Calculated properties

Q: What does r2SCAN with HSE06's shift give for amorphous Sb41Te31Se23S5 (remark: a learned potential made the glass)?
A: The index of refraction at 1550 nm is 4.035.

Task: estimate the r2SCAN with HSE06's shift result for a-Ga0.15Ge0.2Te0.3Se0.35 (remark: a learned potential made the glass).
Answer: index of refraction at 1550 nm 3.310

Q: What does r2SCAN with HSE06's shift give for a-Ge0.15Te0.35S0.5 (remark: a learned potential made the glass)?
A: The index of refraction at 1550 nm is 3.164.